Simulation summary

## GeSiO4(010) slab (space group No. 65), 6.1-Å-thick slab
MS2 results
ionization energy: 8.20 eV

## In2Sb2Te3Se3, 2D form
LAK results
remark: doubtful
ionization energy: 5.23 eV